{"formula": "ordered Mg0.5Zn0.5S(001)", "sg": "Pnma", "case": "t_film = 20.6 Å", "xc": "r2SCAN meta-GGA", "electron affinity [eV]": 3.09}
{"formula": "LuScS2Br2", "case": "two-dimensional (2D) nanosheet", "xc": "HSE06 hybrid DFT", "remark": "doubtful", "electron affinity [eV]": 4.04}
{"formula": "Cs4RuO4(100)", "sg": "I4/m", "case": "t_film = 8.5 Å", "xc": "HISS", "remark": "not the ground state", "electron affinity [eV]": 0.93}
{"formula": "Ca2MnBr6", "case": "neutral antisite manganese on the calcium sublattice (Mn_Ca) in a sheet, 27 atoms/cell", "xc": "r2SCAN meta-GGA", "electron affinity [eV]": 3.66}
{"formula": "ilmenite-type NaMnCl3(10-11)", "case": "t_film = 10.8 Å", "xc": "HSE12s", "electron affinity [eV]": 2.12}
{"formula": "BaGaAl(100)", "sg": "P4/nmm", "case": "t_film = 4.4 Å", "xc": "N12-SX", "electron affinity [eV]": 2.19}
{"formula": "ordered Mg0.4Cd0.4Zn0.2S(100)", "sg": "Imm2", "case": "t_film = 8.0 Å", "xc": "HSE12s+SOC", "electron affinity [eV]": 3.50}
{"formula": "orthorhombic SiAs2", "case": "two-dimensional (2D) nanosheet, 2L", "xc": "rVV10", "electron affinity [eV]": 4.13}
{"formula": "YCuOSe(100)", "sg": "P4/nmm", "case": "t_film = 3.8 Å", "xc": "mBEEF", "electron affinity [eV]": 3.02}
{"formula": "Ba3Cu2O5", "case": "(010) film, about 8 Å thick (on the ordered crystal's own axes), with Ca for the outermost Ba", "xc": "r2SCAN meta-GGA", "electron affinity [eV]": 3.36}
{"formula": "Ga3N2P(010)", "sg": "Cmc2_1", "case": "t_film = 8.8 Å", "xc": "HSE06 hybrid DFT", "electron affinity [eV]": 3.44}
{"formula": "BaBF5(100)", "sg": "Pmn2_1", "case": "t_film = 5.0 Å", "xc": "PBEsol+D3", "electron affinity [eV]": 1.08}
{"formula": "ordered Rb0.8K0.2I(001)", "sg": "I4/mmm", "case": "t_film = 18.1 Å", "xc": "r2SCAN meta-GGA", "electron affinity [eV]": 1.32}
{"formula": "Tl2ZnF4(100)", "sg": "I4/mmm", "case": "t_film = 6.2 Å", "xc": "r²SCAN+SOC", "electron affinity [eV]": 3.06}
{"formula": "Na2PtTe2(010)", "sg": "Cmc2_1", "case": "t_film = 11.4 Å", "xc": "HSE12s", "electron affinity [eV]": 3.75}
{"formula": "ordered K0.5Li0.5CuCl2(100)", "sg": "I222", "case": "t_film = 12.7 Å", "xc": "DFT (PBEsol)", "electron affinity [eV]": 3.17}
{"formula": "CdZn2SeTe2(100)", "sg": "I-4m2", "case": "t_film = 10.7 Å", "xc": "DFT (PBEsol)", "electron affinity [eV]": 3.92}
{"formula": "BaSe3", "sg": "Cmcm", "case": "(001) surface, 11.7 Å film", "xc": "vdW-DF3-opt1", "electron affinity [eV]": 4.06}
{"formula": "WSTe", "case": "sheet", "xc": "HSE06 hybrid DFT", "remark": "doubtful", "electron affinity [eV]": 4.36}
{"formula": "Rb3RhH6(110)", "sg": "Fm-3m", "case": "t_film = 9.1 Å", "xc": "MS0", "electron affinity [eV]": 1.52}
{"formula": "Fe2P2O7", "sg": "C2/m", "case": "(010) surface, 8.0 Å film", "xc": "optPBE-vdW", "remark": "doubtful: the cells may differ in a second way, such as a distortion that only some of them made, so their differences needn't come from the stated change", "electron affinity [eV]": 4.48}
{"formula": "RbCuO2(100)", "sg": "Cmcm", "case": "t_film = 7.3 Å", "xc": "r2SCAN meta-GGA", "electron affinity [eV]": 3.26}
{"formula": "AcSbOSe2", "sg": "P4/nmm", "case": "two-dimensional (2D) nanosheet, 1-layer", "xc": "rVV10", "electron affinity [eV]": 5.06}
{"formula": "SrSnF6(001)", "sg": "Fm-3m", "case": "t_film = 17.5 Å", "xc": "DFT-LDA", "electron affinity [eV]": 4.39}